At the r2SCAN with HSE06 band edges level, a N substitutional on O in Ca5Ga6O14 (No. 36) (8b site (0.13, 0.12, 0.38)) (remark: further charges may be stable) shows a luminescence band width at 300 K for capture of a hole by the defect with charge -1 of 0.64 eV.
At the r2SCAN with HSE06 band edges level, a vacant O site in Ga2GeO5 (No. 63) (8f site at (0, 0.31, 0.59), most favorable growth conditions for the defect) shows a ΔEf(q = +2) with the Fermi energy at the VBM of -4.97 eV.
According to r2SCAN with HSE06 band edges, interstitial Zn in Zn3Mo2O9 (P21/m) (in the growth that favours it most) (remark: further charges may be stable) has a defect formation energy E^f for a mid-gap Fermi level of 1.29 eV.
According to HSE, a (110)-oriented surface of Sr5Cu2O8 (No. 139) (terminated by a half-occupied layer of Sr over 4 O, from the bulk band edges) (remark: The ionisation energy lies outside the usual range, so it may be wrong) has an ionization potential of 1.90 eV.
At the r2SCAN with HSE06 band edges level, a native Ta interstitial in SnTa2O6 (No. 15) (remark: further charges may be stable) shows a luminescence band width at 300 K for capture of a hole by the defect with charge +4 of 0.51 eV.
According to r²SCAN, a chemically disordered alloy of MnCoSiGe (Ge fraction 0.75) (No. 62) has a ΔEf of -0.28 eV per atom.
According to r²SCAN, a (0001)-oriented surface of Ca6Sn2Ge (No. 189) (terminated by Ca3Sn2 over Ca3Ge) has a work function of 2.91 eV.
According to r2SCAN+rVV10 with HSE06 band edges, a native Se interstitial in 1T-SnSeS (remark: further charges may be stable) has a PL band width W(300 K) for electron capture by the +3 state of 0.26 eV.
At the HSE level, the H-La pair (H_{i}–La_{Ca}) in fluorite CaF2 (remark: the host may rearrange around La_Ca–H_i(-1)) shows an association energy (La_{Ca}⁰ + H_{i}⁻¹ ⇌ (La_{Ca}–H_{i})⁻¹, positive if bound) of 0.71 eV.
According to r²SCAN, a neutral vacant Sc site in ScNiGe (No. 62) (Sc-rich regime) has a defect formation enthalpy ΔHf of 3.73 eV.
According to r2SCAN+rVV10 with HSE06 band edges, a native O interstitial in o'-P2O5 (No. 62) has a number of unpaired electrons (q = +1) of 1, a number of unpaired electrons (q = 0) of 0.00, a number of unpaired electrons (q = -1) of 1 and a number of unpaired electrons (q = -2) of 0.00.
According to r2SCAN with HSE06 band edges, interstitial Si in B-Ta2O5 (C2/c) (in the growth that favours it most) (remark: further charges may be stable) has a defect formation energy E^f for a mid-gap Fermi level of -3.74 eV.
According to r2SCAN with HSE06 band edges, a Se substitutional on P in BeP2 (No. 15) (frac. coords [0.17, 0.06, 0.92], Wyckoff symbol 8f) has a luminescence band width at 300 K for capture of a hole by the defect with charge 0 of 0.23 eV.
At the r2SCAN with HSE06 band edges level, a Sn substitutional on Te in alpha-TeO2 (remark: further charges may be stable) shows a zero-phonon line for hole capture in charge state -1 of 2.26 eV, a relaxation energy for hole capture in charge state -1 of 0.99 eV, an average phonon energy for hole capture in charge state -1 of 49 meV, a Huang–Rhys factor (lower bound) for hole capture in the -1 charge state of 20.1, a classical barrier height Eb for nonradiative h⁺ capture at q = -1 of 0.41 eV and a PL peak position for radiative hole capture by the -1 charge state of 1.27 eV.
At the HSE level, a chemically disordered alloy of Ga0.35In0.65TaO4 (No. 13) shows a theoretical energy band gap of 5.27 eV.
According to r²SCAN, a (100)-oriented surface of MgTiIrAl (No. 216) (terminated by a half-occupied layer of TiAl over MgIr, from the bulk band edges) has a conduction band minimum below the vacuum level of 2.43 eV.
At the HSE level, a Be substitutional on B in Ba3(BO3)P (No. 194) shows a transition level ε(0/-1) measured from the VBM of 0.05 eV and a transition level ε(0/-1) measured down from the CBM of 2.22 eV.
According to r²SCAN, a (001)-oriented surface of Fe5SiB2 (No. 140) (terminated by a half-occupied layer of Si over 2 Fe) has a Si surface-atom displacement along the outward normal, referenced to the slab center of -0.02 Å.
At the r²SCAN level, a (0001)-oriented surface of BaAlGe (No. 187) (terminated by Ba over AlGe and, on the other side, terminated by AlGe over Ba) shows a mean surface energy γ of 0.81 J m-2 and an azimuthally averaged mean surface stress (tensile > 0) of 0.8 N/m.
At the r²SCAN level, a (100)-oriented surface of MnGa3 (No. 136) (terminated by a half-occupied layer of Ga over Mn) shows a work function of 4.17 eV.
At the r²SCAN level, a (001)-oriented surface of Fe3Al2Si4 (No. 63) (terminated by Si over Si and, on the other side, terminated by Al over Fe) shows a mean surface energy γ of 2.41 J m-2 and an azimuthally averaged mean surface stress (tensile > 0) of 2.2 N/m.
According to HSE, Mg on Ga's site next to a vacancy of Ga in zinc-blende GaP (F-43m) (remark: Mg_Ga–v_Ga can rearrange into a lower defect; shallow levels aren't counted) has a lowest charge at which the defect is stable of -4 e.
According to r²SCAN, a dilute Si solute in Zr3GaC2 (P63/mmc) (remark: it replaces Ga; with a chemical potential of -0.84 eV for the replaced atom) has a heat of solution ΔH_sol from the pure element of -0.96 eV.
According to r²SCAN, the (1-10) surface of LaBN2 (P-1) (ending in N over B2N) has a N surface-atom displacement along the outward normal, referenced to the slab center of -0.29 Å.